DFT-HSE06 predicts that the Ge_{Al}-Zr_{Al} complex in alpha-aluminum(III) oxide (charge -1, spin 1/2, about C3 symmetry, nucleus: Ge with 3 O at 2.00 to 2.01 Å, part of the defect and with the most spin) (remark: the isotropic part lacks core polarization) has a ⁷³Ge A-tensor principal component with the smallest absolute value of -172 MHz, a ⁷³Ge hyperfine principal value A2 (ordered by magnitude) of -172 MHz and a largest-magnitude principal value of the ⁷³Ge hyperfine tensor of -253 MHz. B2GP-PLYP-D3(BJ)//ωB97X-D3(BJ) gives the gas-phase ion-pair formation e⁻ + Zr(NHMe)(NMe2)3 → Zr(NHMe)(NMe2)2⁺ + NMe2⁻ + e⁻ (remark: not checked against measurements) a thermochemical threshold at 0 K of 8.53 eV. DD-r2SCAN gives the Cl_{O}-Mg_{Ga} complex in β-gallium sesquioxide (C2/m) (lowest-energy structure taken separately for each charge) (remark: not checked against measurements) a lowest principal value of the force dipole tensor at defect charge q = 0 (positive when it dilates the crystal) of 12.6 eV, an intermediate eigenvalue of the elastic dipole tensor in charge state 0 (positive for lattice expansion) of 14.3 eV and a P1 in the 0 charge state (elastic dipole principal values ordered P1 ≥ P2 ≥ P3, positive for dilatation of the crystal) of 18.0 eV. DFT-r2SCAN gives an O atom (of a hydroxyl; neighbours Zn at 2.01 Å (which has 5 O), Ga at 2.06 Å (6 O); H at 0.967 Å; 0.97 Å from the defect) at interstitial H (charge -1; as a hydroxyl; nearest metals Zn at 2.5 Å, Ga at 2.5 Å, Zn at 2.5 Å, Ga at 2.7 Å and Zn at 3.0 Å) in amorphous In-Ga-Zn-O (In:Ga:Zn = 1:3:6) (remark: not checked against measurements; a learned potential made the glass; metals trap two of the electrons, and in HSE06 such forms are almost never as stable as charge +1; includes a lasting rearrangement of the glass; without the cell's charged background, about 0.2 eV higher per unit of positive charge; with the core hole its sign may differ) an initial-state oxygen 1s core-electron binding energy minus its mean value in the film without defects of -0.05 eV and a defect-induced initial-state shift in the O 1s binding energy of the same atom of 0.29 eV. DFT-HSE06 predicts that Mo_{Si} in orthorhombic disilicon dinitride oxide (Si2ON2) (Cmc21) (remark: less sure for a partly filled d or f shell; the host's gap may be too narrow) has a (2-/4-) charge transition level above the VBM of 5.73 eV and a (2-/4-) charge transition level below the CBM of 0.87 eV. optB86b-vdW predicts that a bilayer of H-MoSTe (S-Mo-Te from the bottom) in AbA BcB stacking (sites lettered from the bottom, anions in capitals) (remark: not checked against measurements; rough, as the gap is nearly or fully closed) has a VBM relative to the vacuum level above of -3.517 eV and a conduction band edge with respect to the vacuum level above the slab of -3.476 eV. DD-r2SCAN gives Mg on Zn's site next to N on O's site in InGaZnO4 (P2/m) (with its cations ordered, on the O site with 2 Ga + 2 Zn neighbours at a mean 2.03 Å, net spin 1 μB at charge +2 and 0 μB at charge +1, in a metastable form at charge +2) (remark: one charge is never the lowest (negative U); the pair isn't bound at some charges; such values missed their lab check) an energy released on relaxing charge state +2 from the equilibrium geometry of charge state +1 to its own of 1.49 eV, a Huang-Rhys parameter for charge state +2, from the relaxed geometry of charge state +1 of 37, a ħΩ (charge +2, +2/+1 configuration coordinate) of 37 meV, an energy released on relaxing charge state +1 from the equilibrium geometry of charge state +2 to its own of 1.62 eV, a Huang-Rhys parameter for charge state +1, from the relaxed geometry of charge state +2 of 38 and a ħΩ (charge +1, +2/+1 configuration coordinate) of 40 meV. HSE06 ΔSCF on r2SCAN geometries gives the Ca_{Zr}-V_{O} complex in monoclinic zirconium(IV) oxide (charge -2, on the O site with 3 Zr at 2.05 to 2.16 Å, atom: Zr with 6 O at 2.05 to 2.33 Å, 2.0 Å from the defect) (remark: such values missed their lab check, which had only other elements) a Zr 3d binding energy shift with respect to the pristine bulk of -1.86 eV. harmonic transition-state theory on r2SCAN+rVV10//rev-vdW-DF2 predicts that the reaction cyclo[C(CHO)CHCHCHCH]* → cyclo[C(CO)CHCHCHCH]* + H* on Pt(111) (remark: the same calculation in rev-vdW-DF2 missed its lab check on barriers) has a log10(k1/s⁻¹), forward step, T = 200 °C of 8.6, a log10(k1/s⁻¹), forward step, T = 300 °C of 9.5, a log10(k1/s⁻¹), forward step, T = 400 °C of 10.2 and a log10 kb (s⁻¹ per site, unit coverages) at 300 °C of 3.5. rev-vdW-DF2 predicts that the reaction CH3O* → HCHO* + H* on Al-terminated NiAl(100) (remark: not checked against measurements) has a surface reaction energy ΔE, each adsorbate in its own cell of -0.07 eV. harmonic transition-state theory on rev-vdW-DF2 gives the step AlI* → Al* + I* on the Al/Rh-terminated RhAl(110) surface with a P precoverage of 7.9 nm⁻² (supercell area of 1.01 nm²) (remark: this method missed its lab check on clean surfaces' barriers; the surface itself rearranges; the layer rearranges into a lower form than its reference; the layer has a lower arrangement that the search missed; counts from the reactant's rearranged layer; the search may have missed a lower arrangement of the layer) a log10(k1/s⁻¹), forward step, T = 200 °C of -2.6, a log10(k1/s⁻¹), forward step, T = 300 °C of 0.0 and a log10(k1/s⁻¹), forward step, T = 400 °C of 1.9. transition-state theory on r2SCAN+rVV10 predicts that one Ar atom in MgAl2O4 (amorphous) (at one cell's bottleneck, in a ring of 4 Al, 1 Mg and 5 O atoms, centred 1.57 Å from the nearest atom of the undisturbed glass, closest contact Ar to O 2.48 Å) (remark: not checked against measurements; a learned potential made the glass; bonds of the glass change; a lower path may be missing; uncertain by an order of magnitude or more; a real film may be far more permeable) has a log10(P in mol/m/s/Pa) for the given cell, dilute-gas regime, 25 °C of -88.7, a log10(P in mol/m/s/Pa) for the given cell, dilute-gas regime, 200 °C of -61.1 and a log10(P in mol/m/s/Pa) for the given cell, dilute-gas regime, 400 °C of -47.1. HSE06-D3(BJ)//r2SCAN+rVV10 gives the reaction GeH4(g) → GeH3* + H* (dissociative adsorption; GeH3 goes to the Al adatom and H to the N rest atom) at an adatom and the nearest rest atom (bare Al and bare N) on clean AlN(000-1)-(2×2) surface with Al adatoms (1.00 nm² supercell) (remark: not checked against measurements) a binding energy before reaction (negative if bound) of -0.75 eV and a reaction energy at the most stable site found, from separated reactants to product of -3.12 eV. r2SCAN+rVV10 gives the α-quartz SiO2(0001) surface bearing 9.7 F/nm², after uptake of 2.8 HF/nm² (1.44 nm² supercell) (remark: a rebuilt layer, which a real surface needn't reach) a shift of the vacuum level from the unmodified surface, relative to the potential deep in the slab of 0.01 eV. r2SCAN+rVV10 predicts that the reaction SiHCl3(g) + H* → SiHCl2* + HCl(g) (exchange with a surface group; the molecule's Si atom gives one of its own H atoms to the leaving group, and takes the surface's) at a surface Sn atom next to Ge on hydrogen-terminated Ge(001)-2×1 surface (2.56 nm² supercell) (remark: not checked against measurements) has a reaction barrier starting from an intermediate, E_act of 1.72 eV, a TS energy vs. separated reactants of 1.37 eV, a barrier for the back reaction of the adsorbed products of 1.12 eV and an energetic span of the reaction path, desorption included (largest rise from any state to a later one) of 1.72 eV. binary-encounter-Bethe (BEB) theory on G0W0 levels//ωB97X-D3(BJ) predicts that gaseous NbF2 (name: niobium difluoride) (remark: not checked against measurements) has an electron-impact TICS at 10 eV of 0.354 Å², an electron-impact TICS at 12 eV of 0.867 Å², an electron-impact TICS at 15 eV of 1.53 Å², an electron-impact TICS at 20 eV of 3.04 Å², an electron-impact TICS at 30 eV of 5.07 Å² and an electron-impact TICS at 50 eV of 6.82 Å². r2SCAN molecular dynamics gives the recoil ejection of SiCl from the surface of Cl- and NH-bearing β-Si3N4(0001) (6.0 and 6.0 per nm² respectively) (single trajectory, recoil energy 33.22 eV, whole SiCl group kicked along the outward surface normal, 3 Si–N bonds to the surface, group's Si atom 1.80 Å below the topmost atom, 1.50 nm² cell, 0 K) a potential energy change at 43.42 fs of 15.00 eV, a potential energy change at 50.99 fs of 16.43 eV, a potential energy change at 58.83 fs of 17.49 eV, a potential energy change at 101.38 fs of 17.84 eV and a potential energy change at 119.38 fs of 17.89 eV. DFT-r2SCAN gives Mg at the Cu(001)/TiN(001) coincidence interface (1 solute per 0.83 nm², 13:9 surface unit cell match, twist angle 33.7°, TiN strain 1.5% and 1.5%) (remark: this method missed its lab check; an idealized interface, with no sites tried inside the TiN) a ΔW_sep per solute atom (Rice-Wang), solute on the Cu fracture surface, negative for embrittlement of -0.14 eV and a change in work of separation per area for cleavage that leaves the solute on copper of -0.03 J m⁻². RPBE//rev-vdW-DF2 predicts that N2H4 on EtCp-precovered Mo(110) (2.3 EtCp/nm²) (supercell area of 1.75 nm²) (remark: the same calculation in rev-vdW-DF2 missed its lab check on clean surfaces; the clean surface's cell may differ in width) has an adsorption energy penalty vs. the clean surface (positive = weaker binding) of 0.89 eV. DFT-PBEsol gives the antipolar Pbca phase of HfO2 with La substituted on 6.25% of the cation sites and 1.56% of the O sites vacant for charge compensation (film constrained in plane to the (111) net of the polar phase, biaxially strained by -2%, own lowest-energy orientation, alloy modeled by one Hf30La2O63 SQS) (remark: not checked against measurements) an energy difference from the polar Pca2_1 film, E − E_film(Pca2_1) of -6.1 meV per formula unit. DFT-r2SCAN predicts that C in place of Si at the coincidence heterointerface of tetragonal MoSi2(110) and pure Ru(0001) (solute replaces Si, solute–interface distance 1.3 Å, concentration 1 atom per 1.24 nm², surface meshes matched 7:19, azimuthal rotation 4.2°, epitaxial strains in Ru of 1.6% and 1.3%) (remark: not checked against measurements; an idealized interface, with no sites tried inside the Ru) has a segregation energy relative to a substitutional site in bulk MoSi2 (negative = favorable segregation) of -1.16 eV. collision-limit rate theory on ωB97M-V//ωB97X-D3(BJ) gives the ligand-exchange pathway from TiH2I2 + SiH4 to TiH3I + SiH3I in the gas phase (remark: not checked against measurements; no saddle was found, and the real rate may be far lower; the pair may lose H2 instead) a log10 of an upper limit on the reaction probability per collision at 100 °C in the high-pressure limit of -15.2, a log10 of an upper limit on the reaction probability per collision at 200 °C in the high-pressure limit of -11.8, a log10 of an upper limit on the reaction probability per collision at 300 °C in the high-pressure limit of -9.6 and a log10 of an upper limit on the reaction probability per collision at 400 °C in the high-pressure limit of -8.1. DFT (LDA) gives a perovskite SrTiO3/SrZrO3 (001) superlattice (2 and 2 cation planes in turn, stress-free, space group Pmc21, pseudocubic axes a ≤ b, single domain at 0 K and fixed strain) (remark: the same calculation in r2SCAN+rVV10 missed its lab check; the cell is polar, so this may be a frozen ferroelectric's response; omits the quantum motion that keeps real SrTiO3 non-polar) a directionally averaged static relative permittivity εr of 43.4, an ε⊥(ω = 0) normal to the layers of 53.6, a static relative permittivity along the a axis of 38.3, a static dielectric tensor component εbb of 38.3 and a static dielectric tensor component εcc of 53.6. a mean-field microkinetic model on r2SCAN+rVV10//rev-vdW-DF2 (worse than guessing on published processes) gives the thermal ALD sequence ScBr3 → Si2Cl6 → H2 for ScSi on ScSi(010) with mixed Sc/Si termination, axes c < a < b (doses: 10 Pa for 2 s then 100 Pa for 10 s then 100 Pa for 10 s, with 5 s purges) (remark: this model missed its lab check; the model has no silicide that is richer in Si; some by-products' volatility is assumed; no growth of ScSi, with solid ScCl3 favoured; that may be false, as this functional puts deposition too far uphill) a net growth per cycle of scandium at a deposition temperature of 100 °C of 0.00 atoms/nm² and a net growth per cycle of scandium at a deposition temperature of 200 °C of 0.00 atoms/nm². RPBE//rev-vdW-DF2 gives the reaction Ti(N(CH3)2)2Cl2* + SiI3* → Ti(N(CH3)2)2Cl* + SiClI3* on Si-terminated C49-TiSi2(021) (axes a < c < b) (remark: this method puts whole depositions too far uphill; the surface itself rearranges; an adsorbate has partly split) a surface reaction energy ΔE, each adsorbate in its own cell of 0.36 eV. RPBE//rev-vdW-DF2 predicts that the reaction Hf(N(CH3)2)(NH2)(Cp)* → Hf(NH2)(Cp)* + N(CH3)2* on Hf/N-terminated HfN(100) has a barrier height from the adsorbed reactant to the transition state of 1.09 eV. harmonic transition-state theory on optB88-vdW//rev-vdW-DF2 predicts that the reaction AlH3(N(CH3)3)* → AlH3* + N(CH3)3* on Al-terminated Al3Ti(110) precovered with 15.0 F per nm² (supercell area of 1.4 nm²) (remark: the same calculation in rev-vdW-DF2 missed its lab check on clean surfaces' barriers; the surface itself rearranges; the layer rearranges into a lower form than its reference; an adsorbed state may be short-lived; it may split as it lands; counts from the reactant's rearranged layer; may include a further rebuilding of the surface; may be too fast, as any rise to the separated fragments isn't counted) has a log10(k1/s⁻¹), forward step, T = 200 °C of -2.1, a log10(k1/s⁻¹), forward step, T = 300 °C of 0.4 and a log10(k1/s⁻¹), forward step, T = 400 °C of 2.2. RPBE predicts that Cl diffusion along the (10-12)[1-210] symmetric tilt grain boundary in hcp Ru (remark: the same calculation in r2SCAN missed its lab check) has a diffusion barrier of the Cl_RuV_Ru pair along [1-210] of 2.01 eV, a diffusion barrier of the Cl_RuV_Ru pair along [10-1-1] of 2.66 eV, an energy barrier for Cl interstitial or interstitialcy migration along [1-210] of 0.92 eV and an energy barrier for Cl interstitial or interstitialcy migration along [10-1-1] of 3.43 eV. LDA on r2SCAN+rVV10 geometries predicts that a wurtzite-structured Al0.86Sc0.14N(0001) thin film with nitrogen-terminated WN(0001) top and bottom electrodes shorted together (8-cation-layer monodomain film, minority cations ordered in zigzag chains, sharp interfaces, NiAs-structure WN electrodes strained to the film lattice) (remark: not checked against measurements; an electrode reconstructed) has an out-of-plane electric field Ez inside the film (negative if antiparallel to P) of 1.6 MV/cm. r2SCAN+rVV10 predicts that an unsupported MgO(100) film (NaCl structure, Fm-3m, 7 cation layers) (3×3 lateral cell (79 Å²), no adsorbates, 1 substitutional Be at Mg sites, dopants in cation layer 1 from the surface) (remark: not checked against measurements) has an average ECN of Be of 3.0, an average length of the bonds formed by beryllium of 1.644 Å, an average Bader charge on the beryllium atoms of 1.74 e and an average bond vector change in regions remote from the dopants of 0.00 Å. HISS gives the Mn_{Ga}-V_{N} complex in wurtzite gallium mononitride (P63mc) (spin-polarized, total moment 4 μB at charge state +1 and 5 μB at charge state 0, not the lowest-energy structure but a metastable one at charge state +1) (remark: such values missed their lab check) a PL band width W(0 K) for electron capture by the +1 state of 0.48 eV. DFT-r2SCAN gives Ru_{In} in cubic diindium trioxide (6-coordinate In site, mean In–O bond length 2.18 Å, spin-only moments 3 μB (charge +2) and 2 μB (charge +1)) (remark: the host also self-traps holes; such energies were too low in their lab check) a vertical emission energy for recombination of a valence band hole with the defect in charge state +1 of 0.35 eV and an E_abs for hole photoemission to the valence band from q = +2 (vertical) of 1.57 eV.